Computed values

We ran HSE06 + SOC on BaAu₂SnS₄ (space group I222, No. 23) and found that its electrical conductivity per relaxation time σ/τ of the undoped material at 900 K is 0.00042 ×10¹⁸ per Ω m s.

When K₃Ce(PO₄)₂ (space group P2₁/m, No. 11) is calculated with HSE06 hybrid DFT, the electronic dielectric constant is 2.67, the n is 1.64, the optical anisotropy Δn is 0.043, the normal-incidence reflectance below the band gap is 0.058 and the optical polarizability is 17.4 Å³ per formula unit.